Computed values

rev-vdW-DF2 run on CH₂OH on (CH₃)₃CN/Mo(110) at a precoverage of 2.9 (CH₃)₃CN/nm², periodic surface cell of 1.75 square nanometres finished: shortest bond from adsorbate C to surface Mo = 2.25 Å, shortest bond from adsorbate O to surface Mo = 2.25 Å, longest C-H bond length within the adsorbate = 1.13 Å, C-O bond length within the adsorbate = 1.49 Å, O-H bond length within the adsorbate = 0.98 Å